DFT results

[DFT (r2SCAN)] Ba6Ga2O10(101) in I4/m: surface energy σ = 0.49 J/m2
[DFT (r2SCAN)] mercury beryllium telluride Hg2BeTe3 in Cmc2_1, (310)-oriented surface: surface energy σ = 0.18 J/m2